First-principles data

## K3NaS2 (P4_2/mcm, #132)
HSEsol results
formation enthalpy: -1.14 eV per atom

## BiNBr3 (F222, #22)
r2SCAN results
ρ_calc: 3.71 g/cm³
energy relative to competing phases: 11 meV per atom
cohesion energy: 2.88 eV per atom